First-principles data

lanthanum lutetium oxide (R3c) by r²SCAN with spin-orbit coupling → conduction-band-edge spin splitting calculated with r²SCAN 0.000 meV, CBM Rashba splitting parameter calculated with r²SCAN 0.04 eV Å, r2SCAN VBM valley splitting 0.000 meV